{"compound": "Al₃CuMo₂", "space_group": "P4/mmm, no. 123", "method": "r²SCAN", "bulk modulus K [GPa]": 148}
{"compound": "BIn₅Sb₆", "space_group": "C222, no. 21", "method": "PET-MAD-S 1.6 (machine-learned potential)", "bulk modulus K [GPa]": 48}
{"compound": "C₃Ga₄", "space_group": "R3̄m, no. 166", "system": "cell parameters taken from Al₄C₃", "method": "SevenNet-0 (machine-learned potential)", "bulk modulus K [GPa]": 167}
{"compound": "PdAgCu3", "space_group": "C2/c", "method": "EAM (force field)", "bulk modulus K [GPa]": 132}
{"compound": "Ga2Al4N3As3", "space_group": "P3m1", "method": "GGA-PBEsol", "bulk modulus K [GPa]": 98}
{"compound": "Al₅CoCu₂Ni₂", "space_group": "P4mm, no. 99", "method": "HSE", "bulk modulus K [GPa]": 144}
{"compound": "AuMn₃V₂", "space_group": "P6₃/mmc, no. 194", "system": "cell parameters taken from Nb₂Mn₃Au", "method": "GGA-PBEsol", "bulk modulus K [GPa]": 155}
{"compound": "AlMg₂", "space_group": "Pnma, no. 62", "method": "r²SCAN", "bulk modulus K [GPa]": 50}
{"compound": "Ga₃N₈Sc₅", "space_group": "P2/m, no. 10", "method": "PET-OMat-S (machine-learned potential)", "bulk modulus K [GPa]": 196}
{"compound": "CaMgP₄Pb₂", "space_group": "Aem2, no. 39", "method": "MACE-MPA-0 (machine-learned potential)", "bulk modulus K [GPa]": 44}
{"compound": "AgAlTe₂", "space_group": "Amm2, no. 38", "method": "MACE-MPA-0 (machine-learned potential)", "bulk modulus K [GPa]": 33}
{"compound": "NaAg2InCl6", "space_group": "R3", "method": "GGA-PBEsol", "bulk modulus K [GPa]": 35}
{"compound": "beta-cristobalite O₂Si", "space_group": "I4̄2d, no. 122", "experiment": "O2Si (amorphous, fused silica): bulk modulus = 37 GPa (approximate value)", "method": "rigid-ion Morse (force field)", "remark": "doubtful", "bulk modulus K [GPa]": 131}
{"compound": "Co₂NbV₃", "space_group": "P4/mmm, no. 123", "method": "GGA-PBEsol", "bulk modulus K [GPa]": 192}
{"compound": "BaF₆Pb", "space_group": "R3̄, no. 148", "method": "r²SCAN", "bulk modulus K [GPa]": 44}
{"compound": "Ce₂CuO₄", "space_group": "I4/mmm, no. 139", "method": "MACE-MPA-0 (machine-learned potential)", "bulk modulus K [GPa]": 141}
{"compound": "KTe₂Ti", "space_group": "R3m, no. 160", "method": "PET-OMat-S (machine-learned potential)", "bulk modulus K [GPa]": 33}
{"compound": "AsLaSbY", "space_group": "R3m, no. 160", "method": "MACE-MPA-0 (machine-learned potential)", "bulk modulus K [GPa]": 60}
{"compound": "Cl₆GaY", "space_group": "R3̄, no. 148", "system": "cell parameters taken from BiGaCl₆", "method": "HSE", "bulk modulus K [GPa]": 20}
{"compound": "CGd₂", "space_group": "R3̄m, no. 166", "method": "HSE", "bulk modulus K [GPa]": 51}
{"compound": "Co₂FeTi₂", "space_group": "Immm, no. 71", "method": "SevenNet-l3i5 (machine-learned potential)", "bulk modulus K [GPa]": 133}
{"compound": "Sr2AgAl", "space_group": "P21/m", "method": "GGA-PBEsol", "bulk modulus K [GPa]": 30}
{"compound": "HfTe₅", "space_group": "Cmcm, no. 63", "system": "cell parameters taken from CrTe₅", "method": "rVV10", "bulk modulus K [GPa]": 37}
{"compound": "Mn₃Ta₅", "space_group": "P4/mmm, no. 123", "method": "MACE-MPA-0 (machine-learned potential)", "bulk modulus K [GPa]": 260}